First-principles data

crystal & symmetry & system & functional & remark & result & experimental value \\
\hline
HfS$_{2}$ & - & freestanding sheet & PBEsol & - & VBM depth below vacuum 6.37 eV & - \\
TaCo$_{3}$Al$_{2}$ & P4/mmm & - & PBEsol & - & theoretical density 9.457 g/cc; avg. NN distance r$_{NN}$ 2.475 Å; lattice constant a 2.780 Å; unit-cell parameter c 9.353 Å; mean Ta-site bond distance (CN = 8) 2.650 Å & - \\
Pb$_{4}$SnSe$_{2}$Te$_{3}$ & R-3m & +1.5% biaxial strain parallel to (0001) & CHGNet 0.3.0 (machine-learned potential) & - & volume per atom 32.8 Å3/atom & - \\
Ni$_{6}$ZnIn & P-6m2 & in the ferromagnetic phase & WC & - & magnetic moment per atom 0.18 μB per atom & - \\
Cr$_{2}$Ga$_{2}$Se$_{5}$ & P-3m1 & - & LDA & without LO-TO splitting & ω$_{max}$(Γ) 273 1/cm & - \\
HfTaZr & I4mm & - & r2SCAN & - & E$_{form}$ 0.18 eV/atom & - \\
MnPd$_{4}$Cu$_{3}$Ni & Fmm2 & - & r2SCAN & - & density of electronic states g(E) within roughly 0.2 eV on either side of the Fermi level 0.449 states/eV per atom; degree of spin polarisation around E$_{F}$ -35.30 %; highest spin magnetic moment among all atomic sites 4.020 μ_B & - \\
WN & P63/mmc & - & rSCAN & - & calculated electronic band gap 0.00 eV & - \\
RbAgSiCl$_{6}$ & P312 & - & r2SCAN & - & strong optical absorption onset E$_{onset}$ at 10 μm⁻¹ 5.402 eV; reflectance R at λ = 589 nm 7.421 %; refractive index n (λ = 589 nm) 1.749; extinction coefficient k at 589 nm 0.000; refractive index n (λ = 193 nm) 2.035; extinction coefficient k at 193 nm 0.344 & - \\
CrCoPd$_{6}$ & P4/mmm & - & HSE06 & not the ground state & calculated electronic band gap 0.00 eV & - \\
Co2PtAl4 & C2/m & R-3m order with 100% unlike pairs & PET-OMat-S (machine-learned potential) & - & volume per atom 13.8 Å3/atom & - \\
Ca$_{2}$BiI & R-3m & - & LDA & - & Θ$_{D}$ (elastic) 189.9 K & - \\
MgAu$_{5}$Ag$_{2}$ & I4/mmm & - & EAM (force field) & without LO-TO splitting & ω$_{max}$(Γ) 316 1/cm & - \\
PrBr$_{3}$ & Cmcm & - & rev-vdW-DF2 & - & highest spin magnetic moment among all atomic sites 1.941 μ_B & - \\
In$_{5}$GaP$_{5}$As & P3m1 & - & GFN1-xTB (tight binding) & - & bulk modulus B 66 GPa & - \\
Au2Cu3 & R-3m & - & SevenNet-l3i5 (machine-learned potential) & - & bulk modulus B 137 GPa & - \\
B$_{3}$P$_{2}$As & P3m1 & - & TASK & - & electron effective mass 0.29 mₑ & - \\
LaCuAuSn$_{2}$ & I-4m2 & - & r2SCAN & - & E$_{form}$ -0.54 eV/atom & - \\
Pd$_{2}$AuAgSn$_{4}$ & P-3m1 & - & MACE-MPA-0 (machine-learned potential) & - & E$_{form}$ -0.31 eV/atom & - \\
PbRuO$_{3}$ & Pnma & at a pressure of 8 GPa & LDA & - & magnetic moment per atom 0.00 μB per atom & - \\
Sr4PSbICl & P1 & - & r2SCAN & - & theoretical density 3.844 g/cc; avg. NN distance r$_{NN}$ 3.099 Å; lattice constant a 9.322 Å; cell parameter along the b axis 9.353 Å; unit-cell parameter c 10.46 Å & - \\
MgScPdNi & F-43m & - & WC & - & density of electronic states g(E) within roughly 0.2 eV on either side of the Fermi level 0.637 states/eV per atom; Fermi-surface average of v$_{F}$ 5.447 10⁵ m/s; c$_{12}$ 95.80 GPa & - \\
LiHg$_{2}$InSe$_{2}$S$_{2}$ & P-4 & +2% biaxial strain in (001), no Poisson relaxation & PET-OMAD-S (machine-learned potential) & - & energy difference ΔE with respect to the unstrained lattice 5.579 meV/atom; average in-plane stress (tensile positive) 1.688 GPa & - \\
Cs$_{2}$ScCl$_{5}$ & P4/mmm & - & HSE12s & - & calculated minimum vertical band gap 5.440 eV & - \\
Mn$_{3}$Sn & Pm-3n & - & PBEsol & not the ground state & density of electronic states g(E) within roughly 0.2 eV on either side of the Fermi level 1.542 states/eV per atom; degree of spin polarisation around E$_{F}$ 58.76 %; highest spin magnetic moment among all atomic sites 1.531 μ_B & Mn3Sn (phase not stated): ordered moment = 3 μB (for Mn, approximate, non-collinear 120 degree order) \\
CoNiAl$_{12}$ & P-1 & under uniaxial strain of +2.4% in the [001] direction & HSEsol & - & density of electronic states g(E) within roughly 0.4 eV on either side of the Fermi level 0.296 states/eV per atom & - \\
ordered Cd$_{0.5}$Zn$_{0.5}$Se$_{0.875}$Te$_{0.125}$ & Pmm2 & - & MS0 & doubtful: it includes the strain energy of another functional's geometry & E$_{form}$ -0.60 eV/atom & - \\
NaCd$_{2}$InS$_{4}$ & I-42m & lattice parameters set to AgCd$_{2}$InS$_{4}$ values & PET-MAD-S 1.6+D3(BJ) (machine-learned potential) & - & c$_{44}$ 15.45 GPa; VRH Poisson's ratio 0.428; polycrystalline longitudinal sound velocity 4.194 km/s; transverse wave speed c$_{T}$ in a polycrystalline solid 1.491 km/s; Θ$_{D}$ (elastic) 173.4 K & - \\
Ca$_{2}$RuCoSn$_{4}$ & Amm2 & - & r2SCAN & - & E$_{form}$ -0.38 eV/atom & - \\
La2Ti2HfZrPt4 & C222 & on the lattice of La2Sc2HfZrPt4 & r2SCAN+SOC & - & density of electronic states g(E) within roughly 0.2 eV on either side of the Fermi level 0.804 states/eV per atom & - \\
TaTiW$_{4}$ & C2/m & under uniaxial strain of -0.8% in the [010] direction & PBEsol & - & calculated electronic band gap 0.00 eV & - \\
hexagonal SrNiO3 & P63/mmc & at 6 GPa & revM06 & - & strong optical absorption onset E$_{onset}$ at 10 μm⁻¹ 5.465 eV; reflectance R at λ = 589 nm 14.50 %; refractive index n (λ = 589 nm) 2.230; extinction coefficient k at 589 nm 0.000; refractive index n (λ = 193 nm) 2.324; extinction coefficient k at 193 nm 1.606 & - \\